Calculated properties

harmonic transition-state theory on r2SCAN+rVV10//rev-vdW-DF2 gives cyclo[C(CH2CH)CH(O)CHCHCHCH]_ad + O_ad → cyclo[C(CHCH)CH(O)CHCHCHCH]_ad + OH_ad on the (10-11) surface of Ru (remark: the same calculation in rev-vdW-DF2 missed its lab check on barriers) a log10 of the forward rate constant in site⁻¹ s⁻¹ at 200 °C and unit coverages of -0.1, a log10 of the forward rate constant in site⁻¹ s⁻¹ at 300 °C and unit coverages of 2.2, a log10 of the forward rate constant in site⁻¹ s⁻¹ at 400 °C and unit coverages of 3.9 and a log₁₀(k_−1/s⁻¹), reverse step, per site with θ = 1 for each reacting adsorbate, T = 300 °C of 0.7.

harmonic transition-state theory on r2SCAN+rVV10//rev-vdW-DF2 predicts that *CHCCH → *CHCC + *H over Mo(321) (remark: the same calculation in rev-vdW-DF2 missed its lab check on barriers) has a 200 °C forward rate constant, log10(k/s⁻¹) of 7.1, a 300 °C forward rate constant, log10(k/s⁻¹) of 8.3, a 400 °C forward rate constant, log10(k/s⁻¹) of 9.1 and a log₁₀(k_−1/s⁻¹), reverse step, per site with θ = 1 for each reacting adsorbate, T = 300 °C of 2.3.

harmonic transition-state theory on r2SCAN+rVV10//rev-vdW-DF2 predicts that H2* dissociation to 2 H* on Rh(211) (remark: the same calculation in rev-vdW-DF2 missed its lab check on barriers; it probably has a faster way to split; the slab's lower magnetic state isn't used) has a 200 °C forward rate constant, log10(k/s⁻¹) of 13.0, a 300 °C forward rate constant, log10(k/s⁻¹) of 13.1, a 400 °C forward rate constant, log10(k/s⁻¹) of 13.1, a log₁₀(k_−1/s⁻¹), reverse step, per site with θ = 1 for each reacting adsorbate, T = 300 °C of 8.2 and a log₁₀ of the surface reaction probability per collision from the gas phase at 300 °C of 0.0.

harmonic transition-state theory on RPBE//rev-vdW-DF2 gives *CH3CH → *CH2CH + *H over Ir(211) a 200 °C forward rate constant, log10(k/s⁻¹) of 9.0, a 300 °C forward rate constant, log10(k/s⁻¹) of 9.6, a 400 °C forward rate constant, log10(k/s⁻¹) of 10.0 and a log₁₀(k_−1/s⁻¹), reverse step, per site with θ = 1 for each reacting adsorbate, T = 300 °C of 5.8.